First-principles data

| Compound | Space group | Case | Theory | N(E) within ~0.4 eV of EF [states/eV per atom] |
|---|---|---|---|---|
| MoW₂NbS₈ | P3m1, No. 156 | uniaxial strain ∥ [11̄00]: +2.4%, transverse dimensions constant | HSE | 0.171 |